Relaxed structures from a DFT study of interstitial O near the interface of SiO2 on the polar faces of Al0.25Ga0.75N

They can include metastable forms and reference structures, such as a clean host or a free molecule. Learned potentials proposed many of the starting structures, and made any amorphous part.

A periodic cell (Al40Ga118H12N150O147Si66, charge +1, net moment 1 μB), relaxed in HSE06:
533
Lattice="11.0371 11.4701 0 -11.9201 11.4701 0 0.8757 -0.6175 24.9292" pbc="T T T"
N -2.976 7.179 0.481
N -9.176 8.835 0.456
N 2.302 8.834 0.453
N -3.424 18.645 0.502
N -6.86 11.066 0.582
N 4.628 11.057 0.602
N -2.068 4.153 0.688
N 3.297 5.71 0.732
N 0.168 6.438 0.718
N -6.05 7.934 0.692
N 5.424 7.928 0.7
N -2.516 15.625 0.695
N 2.858 17.181 0.731
N -0.276 17.91 0.719
N -0.72 9.562 0.848
N -3.697 10.323 0.841
N -5.679 16.36 0.754
N 5.806 16.36 0.753
N -1.155 21.031 0.85
N -1.101 1.129 0.935
N 1.04 3.385 0.859
N 7.787 10.314 0.856
N -10.034 11.877 0.857
N 1.443 11.878 0.881
N -1.546 12.602 0.938
N -4.695 13.372 0.873
N 6.789 13.369 0.879
N 0.597 14.859 0.862
N -7.783 14.158 0.96
N 3.698 14.161 0.97
Ga -3.442 5.407 1.25
Ga -1.179 7.71 1.236
Ga -7.379 9.298 1.22
Ga 4.096 9.296 1.227
Ga -1.622 19.179 1.243
Ga -0.319 4.692 1.35
Ga 1.926 7.03 1.279
Ga -4.252 8.511 1.305
Ga 7.221 8.507 1.32
Al -10.421 10.059 1.299
Al 1.056 10.06 1.29
Ga -8.174 12.314 1.33
Ga 3.308 12.314 1.324
Ga -3.888 16.874 1.264
Ga 1.483 18.493 1.279
Ga -2.462 2.39 1.414
Ga 2.791 3.968 1.44
Al 5.022 6.17 1.389
Al 9.491 10.85 1.442
Al -1.991 10.853 1.436
Ga 6.356 11.55 1.362
Ga -5.128 11.554 1.353
Ga -2.907 13.861 1.414
Ga 2.35 15.438 1.438
Ga -0.763 16.163 1.35
Al 4.584 17.64 1.38
Al 0.597 1.648 1.466
Al 0.154 13.12 1.468
Ga -6.009 14.637 1.51
Ga 5.474 14.637 1.509
N -3.437 5.447 3.238
N -1.199 7.717 3.213
N -7.369 9.226 3.219
N 4.111 9.222 3.227
N 1.107 9.978 3.206
N -3.884 16.917 3.249
N -1.643 19.188 3.218
N 0.666 21.451 3.208
N 0.633 1.639 3.326
N -0.303 4.686 3.291
N 5.01 6.214 3.287
N 1.978 7.009 3.262
N -4.314 8.482 3.251
N 7.163 8.48 3.265
N -2.033 10.791 3.308
N 9.449 10.791 3.313
N -5.146 11.557 3.301
N 6.338 11.554 3.309
N -8.192 12.323 3.292
N 3.29 12.32 3.295
N 0.189 13.111 3.328
N -0.749 16.158 3.293
N 4.57 17.687 3.279
N 1.534 18.481 3.261
N 2.812 3.994 3.37
N -2.946 13.874 3.354
N 8.539 13.872 3.354
N -6.009 14.674 3.419
N 5.474 14.673 3.418
N 2.37 15.465 3.368
Ga -2.082 4.207 3.926
Al 3.267 5.746 3.918
Ga 0.17 6.478 3.876
Ga -2.961 7.218 3.888
Al -6.05 7.986 3.861
Al 5.427 7.984 3.874
Al 2.389 8.755 3.888
Ga -0.693 9.498 3.858
Ga -3.818 10.271 3.91
Ga 7.664 10.27 3.921
Ga -6.902 11.017 3.921
Ga 4.579 11.015 3.923
Ga -9.966 11.795 3.886
Ga 1.513 11.794 3.878
Ga -1.594 12.592 3.925
Ga 9.887 12.589 3.931
Ga 3.686 14.122 3.948
Ga 0.592 14.905 3.949
Ga -2.527 15.678 3.931
Al -5.597 16.443 3.931
Al 5.885 16.443 3.919
Al 2.826 17.217 3.911
Ga -0.275 17.949 3.88
Ga -3.404 18.688 3.901
Al 1.947 20.225 3.885
Ga -1.136 20.967 3.866
Ga 1.035 3.433 3.953
Ga -4.708 13.341 3.972
Ga 6.774 13.339 3.971
Ga -7.794 14.124 3.956
N 3.239 5.751 5.82
N 0.194 6.446 5.848
N -2.953 7.241 5.838
N -6.06 8.023 5.771
N 5.42 8.019 5.784
N 2.41 8.734 5.815
N -0.7 9.509 5.807
N -9.977 11.806 5.829
N 1.501 11.806 5.824
N -5.593 16.438 5.826
N 5.889 16.439 5.813
N 2.797 17.223 5.812
N 1.967 20.204 5.81
N -1.142 20.977 5.812
N 1.003 3.439 5.882
N -2.031 4.209 5.871
N -3.856 10.306 5.865
N 7.629 10.303 5.876
N -6.88 11.006 5.884
N 4.604 11.001 5.886
N -1.6 12.582 5.859
N 9.883 12.577 5.864
N -4.728 13.308 5.906
N 6.756 13.304 5.905
N -7.802 14.115 5.893
N 3.678 14.115 5.886
N 0.557 14.913 5.878
N -2.478 15.682 5.876
N -0.253 17.918 5.851
N -3.394 18.711 5.853
Al 1.934 6.977 6.424
Ga -1.172 7.735 6.442
Al -7.332 9.249 6.443
Ga 1.061 10.026 6.447
Ga -2.048 10.78 6.43
Ga 9.435 10.776 6.448
Al 1.49 18.446 6.419
Ga 0.619 1.619 6.472
Ga 2.787 3.955 6.465
Al -0.289 4.691 6.451
Ga -3.394 5.457 6.508
Ga 5.016 6.243 6.511
Ga -4.3 8.502 6.484
Ga 7.179 8.502 6.501
Al 4.149 9.248 6.453
Al -5.153 11.555 6.478
Al 6.33 11.552 6.483
Ga -8.218 12.309 6.483
Ga 3.265 12.307 6.472
Ga 0.177 13.091 6.461
Ga -2.938 13.866 6.456
Ga 8.546 13.862 6.455
Ga -6.021 14.654 6.498
Ga 5.461 14.653 6.485
Ga 2.344 15.424 6.45
Al -0.735 16.163 6.452
Ga -3.84 16.93 6.524
Ga 4.576 17.713 6.493
Ga -1.615 19.208 6.46
Ga 0.617 21.496 6.45
N -0.287 4.66 8.335
N 1.938 6.957 8.33
N -0.737 16.133 8.335
N 1.492 18.423 8.322
N 0.652 1.574 8.414
N 2.82 3.914 8.402
N -1.2 7.756 8.385
N -4.34 8.473 8.448
N -7.295 9.224 8.356
N 4.186 9.222 8.367
N 1.068 10.087 8.419
N -2.045 10.769 8.364
N 9.443 10.761 8.383
N -5.161 11.576 8.374
N 6.325 11.57 8.378
N 3.239 12.349 8.426
N -8.246 12.351 8.442
N 0.208 13.048 8.404
N 8.542 13.847 8.373
N -2.944 13.852 8.376
N 5.43 14.69 8.44
N 2.375 15.382 8.384
N -1.642 19.233 8.407
N 0.626 21.554 8.414
N -3.438 5.431 8.458
N 5.065 6.239 8.507
N 7.139 8.474 8.465
N -6.054 14.693 8.454
N -3.886 16.907 8.478
N 4.627 17.708 8.487
Ga 0.124 6.457 8.929
Ga 2.393 8.754 8.912
Al 3.681 14.14 8.932
Ga -0.322 17.926 8.935
Ga 1.944 20.223 8.9
Ga 1.04 3.385 9.035
Ga -2.056 4.157 9.01
Ga 3.283 5.68 9.043
Ga -0.719 9.525 9.026
Ga -3.823 10.278 8.978
Ga 7.663 10.275 8.999
Ga -6.914 11.031 9.012
Ga 4.569 11.032 9.02
Al -9.968 11.829 9.032
Al 1.518 11.844 9.013
Ga -1.609 12.571 8.957
Ga 9.872 12.565 8.971
Ga -4.712 13.375 9.025
Ga 6.773 13.371 9.018
Al -7.798 14.142 8.958
Ga 0.595 14.861 9.024
Ga -2.503 15.632 9.019
Ga 2.843 17.146 9.018
Ga -2.961 7.224 9.083
Al -6.051 7.998 9.133
Al 5.887 16.412 9.129
Ga -3.404 18.701 9.11
Ga -1.143 20.999 9.069
Al 5.431 7.999 9.16
Al -5.599 16.414 9.154
N 0.159 6.484 10.85
N -7.827 14.179 10.806
N 3.649 14.182 10.771
N 1.923 20.148 10.835
N -2.033 4.096 10.92
N 2.36 8.695 10.864
N -3.79 10.286 10.894
N 7.701 10.282 10.915
N -1.615 12.585 10.862
N 9.866 12.578 10.874
N -2.486 15.57 10.931
N -0.28 17.948 10.86
N 1.006 3.304 10.98
N 3.204 5.721 11.031
N -2.938 7.22 11.021
N -0.684 9.564 11.019
N -6.947 11.009 11.008
N 4.54 11.011 11.003
N -9.938 11.839 10.982
N 1.547 11.858 10.968
N -4.666 13.373 10.978
N 6.823 13.375 10.968
N 0.556 14.782 10.968
N 2.772 17.184 11.002
N -6.129 8.068 11.126
N -5.61 16.387 11.125
N 5.883 16.39 11.094
N -3.379 18.699 11.053
N -1.093 21.037 11.068
Al 1.875 6.953 11.182
N 5.356 8.064 11.151
Al 1.442 18.412 11.152
Ga 1.124 10.05 11.406
Al 0.554 1.538 11.544
Ga -0.272 4.667 11.51
Ga -10.307 10.03 11.543
Ga -2.051 10.83 11.498
Ga 9.438 10.825 11.537
Ga -5.128 11.57 11.508
Ga 6.358 11.573 11.513
Ga -8.139 12.438 11.453
Ga 3.367 12.45 11.47
Al 0.112 13.019 11.532
Al -2.895 13.833 11.543
Al 8.59 13.832 11.546
Ga -0.72 16.138 11.52
Ga -4.25 8.523 11.636
Al -7.532 9.317 11.635
Ga -6.096 14.532 11.615
Ga 5.386 14.539 11.57
Ga 2.314 15.354 11.638
Ga 2.751 3.887 11.671
Ga -3.304 5.391 11.66
Ga -1.151 7.726 11.715
Ga 7.23 8.535 11.688
Al 3.965 9.324 11.69
Ga -3.758 16.866 11.676
Ga -1.582 19.198 11.737
Ga 4.973 6.212 11.825
Ga 4.539 17.675 11.782
O 4.653 13.457 13.026
O -8.798 9.705 13.095
O -6.81 13.451 13.094
O 0.265 0.981 13.172
H 2.819 3.777 13.2
O -0.06 5.145 13.243
H -0.927 7.859 13.229
O 2.918 9.628 13.172
O -0.176 12.461 13.157
O -2.602 13.598 13.235
O 8.892 13.619 13.24
H 2.365 15.25 13.163
O -4.957 11.35 13.277
O 6.506 11.378 13.281
O -0.559 16.603 13.261
H -1.363 19.309 13.255
O -2.743 5.234 13.372
O -3.866 8.884 13.39
O -3.245 16.699 13.401
O 7.571 8.92 13.451
O 4.536 17.531 13.612
O 4.934 6.064 13.663
O -2.343 11.036 13.663
O 9.116 11.056 13.687
Si -1.593 12.561 13.924
Si 9.882 12.569 13.939
Si -3.898 10.373 13.965
Si 7.541 10.417 14.022
Si -1.355 5.228 14.182
Si -1.851 16.69 14.202
Si 4.782 13.719 14.638
Si -8.47 9.245 14.661
Si -6.679 13.671 14.706
O 2.797 19.132 14.654
Si 3.119 9.226 14.756
O 5.947 14.871 14.786
O 3.229 7.627 14.855
O -7.052 9.982 14.854
O -5.533 14.83 14.875
Si 4.154 6.314 15.049
Si 3.698 17.808 14.955
O 4.528 9.905 15.089
O 3.308 14.15 15.149
O -1.236 4.005 15.23
O -1.36 6.545 15.163
O -1.745 15.464 15.248
O 2.582 16.661 15.241
O -1.844 18.005 15.189
O -8.146 14.069 15.278
O 3.088 5.123 15.381
O -0.83 1.453 15.482
O -4.453 10.404 15.494
O 5.182 12.447 15.532
O -1.282 12.915 15.468
O 7.033 10.524 15.562
O -6.268 12.378 15.612
O 0.732 14.678 15.69
O 1.211 3.173 15.799
O -9.562 9.557 15.819
O 1.935 9.64 15.794
Si -6.002 10.797 15.756
Si 2.268 15.183 15.821
Si 2.75 3.651 15.945
O -3.707 5.59 15.884
Si 5.481 10.91 15.905
Si -0.378 2.93 16.035
Si -0.833 14.398 16.009
O -4.162 17.031 15.956
Si -4.784 15.518 16.141
Si 6.695 15.546 16.063
O -6.421 6.577 16.313
Si -2.505 6.663 16.274
Si -2.964 18.12 16.327
O 5.104 6.532 16.388
O -2.787 8.268 16.513
O 8.666 8.248 16.588
O -0.537 9.739 16.604
O 7.72 14.493 16.731
O -0.985 21.134 16.663
O -3.754 14.46 16.789
Si 0.997 9.506 17.116
O -5.962 15.7 17.246
O 5.508 15.746 17.151
Si 0.544 20.861 17.153
Si -1.957 9.409 17.323
O -6.372 10.24 17.253
Si 9.498 9.39 17.396
O 5.085 10.644 17.435
O 2.552 15.231 17.391
O 3.029 3.671 17.543
O -0.848 3.034 17.593
O -2.847 10.747 17.617
O -1.264 14.479 17.585
Si 5.158 17.242 17.648
Si 5.616 5.736 17.727
O -2.003 6.176 17.734
O 8.622 10.723 17.704
O -2.438 17.629 17.779
O 1.064 8.066 17.894
O 0.655 19.411 17.916
Si -2.408 2.971 18.079
Si -2.808 14.428 18.108
O -9.999 10.548 18.215
O 1.448 10.646 18.196
O -4.555 6.3 18.477
O 6.935 6.248 18.561
Si 2.71 16.073 18.734
O 3.945 17.127 18.699
Si 3.059 4.715 18.761
O 4.391 5.623 18.776
O 1.773 5.663 18.758
O -1.545 8.945 18.823
Si -6.288 10.543 18.801
Si -3.047 5.789 18.91
O -3.04 13.055 18.915
O 8.421 13.071 18.883
O 1.39 16.99 18.95
O -1.957 20.406 18.886
Si 5.027 11.023 18.996
Si -3.38 11.5 18.957
Si 8.091 11.511 19.041
O -7.556 11.765 18.998
O -7.299 13.037 19.041
Si -3.466 17.23 18.965
O -2.896 4.178 19.061
O -4.981 11.339 19.15
O -3.286 15.62 19.108
Si 1.353 7.157 19.215
O 4.135 12.371 19.18
Si 0.925 18.502 19.262
O 6.546 11.342 19.381
Si 1.277 11.14 19.741
O -6.835 9.4 19.771
O 4.474 9.719 19.808
Si -10.101 11.069 19.752
O 3.012 14.919 19.809
O 2.151 1.198 19.946
O 2.608 7.812 19.987
O 1.718 12.673 19.979
O 2.133 19.247 20.034
O 3.088 3.712 20.052
Si 3.202 13.344 20.101
O 0.1 6.905 20.231
Si 10.071 9.84 20.232
Si -1.467 9.852 20.171
O -0.259 10.909 20.163
O -2.57 6.524 20.263
O -2.786 10.769 20.265
O 11.383 10.777 20.286
O 8.847 10.866 20.321
Si -8.545 13.645 20.257
O -3.007 17.967 20.317
O -0.349 18.32 20.261
Si -8.126 8.992 20.725
Si 3.275 9.1 20.708
O -9.061 10.309 20.717
O 2.15 10.257 20.769
Si -1.283 7.135 21.037
Si -1.717 18.579 21.08
O -1.392 8.73 21.305
O -1.823 20.17 21.353
O -7.566 13.421 21.477
O 3.922 13.397 21.539
O -6.163 11.229 22.081
O 5.341 11.223 22.121
O -7.806 8.588 22.25
O 3.629 8.642 22.23
O -1.379 6.468 22.54
Si -6.671 12.65 22.602
Si 4.815 12.641 22.626
O -1.811 17.921 22.586
O 5.353 4.184 23.24
O -5.33 8.64 23.167
O 6.142 8.633 23.177
O 4.928 15.67 23.239
O 0.007 4.29 23.287
O 1.562 7.31 23.262
O -5.468 13.424 23.342
O -0.431 15.75 23.299
O 1.123 18.783 23.265
O -1.253 1.925 23.378
O -2.686 4.109 23.394
O 2.767 4.694 23.354
O -4.07 6.264 23.398
O -1.708 13.392 23.39
O 6.013 13.413 23.401
O -3.129 15.577 23.394
O 2.33 16.18 23.352
O -4.518 17.72 23.413
O 1.546 0.854 23.483
Ga -5.459 10.379 23.524
Ga 6.025 10.371 23.545
O 1.116 12.344 23.521
O 4.688 6.604 23.556
O -2.735 8.335 23.558
O 8.732 8.322 23.576
Si 2.706 8.378 23.557
O -9.405 9.869 23.631
O 10.34 10.341 23.643
O -1.142 10.357 23.632
O -3.718 10.903 23.56
O 7.769 10.897 23.586
O 4.25 18.08 23.564
Si 2.279 19.832 23.573
Ga 1.207 5.57 23.697
Si -2.512 6.75 23.669
O 2.031 9.868 23.677
O -7.814 12.185 23.709
Ga -4.891 15.209 23.738
Ga 6.59 15.19 23.737
Ga 0.765 17.036 23.697
Si -2.96 18.208 23.694
Si -1.257 3.466 23.803
Si -5.316 7.238 23.848
O 3.692 12.139 23.76
Si -1.701 14.934 23.809
Ga -0.199 0.587 23.889
Si 4.213 5.075 23.865
Si 6.156 7.234 23.856
Ga -0.63 12.067 23.89
Si 3.779 16.545 23.86
Si 8.869 9.846 24.018
Si -2.611 9.859 24.003
Si -9.194 11.415 24.034
Si 2.288 11.416 24.054
H 1.945 2.756 24.765
H 0.104 9.042 24.759
H -3.85 12.729 24.778
H 7.622 12.721 24.785
H 1.5 14.221 24.768
H -0.338 20.509 24.76
H -6.824 13.583 24.878
H 4.667 13.581 24.888
